formula  symmetry  case  method  result
InMgPd8Pt2Ge2  I4/mmm  +3.6% isotropic strain within the (001) plane  GGA-PBEsol  density of states N(E) averaged over approximately EF ± 0.4 eV 0.581 states/eV per atom; energy relative to the unstrained structure 18.09 meV atom⁻¹; average of the two in-plane principal stresses (tension taken as positive) 5.215 GPa
Ta-Pt compound Ta7Pt6  R-3m  -1% axial strain in the [11-20] direction  r²SCAN  density of states N(E) averaged over approximately EF ± 0.4 eV 0.650 states/eV per atom; energy relative to the unstrained structure 2.255 meV atom⁻¹; stress along the uniaxial loading direction (positive for tension) -4.367 GPa
Ni4ZnO8 (nickel zinc oxide)  R-3m  -  r²SCAN-L  density of states N(E) averaged over approximately EF ± 0.4 eV 0.411 states/eV per atom; spin polarization near the Fermi level 18.48 %; largest local magnetic moment (spin contribution) 1.502 Bohr magnetons
Re-Pd compound RePd12  Im-3  -  HSE  density of states N(E) averaged over approximately EF ± 0.4 eV 0.677 states/eV per atom; polycrystalline shear modulus in the Voigt-Reuss-Hill approximation 55.97 GPa; Young's modulus E in the Hill approximation 150.9 GPa; C11 245.7 GPa; C12 126.0 GPa; C44 53.51 GPa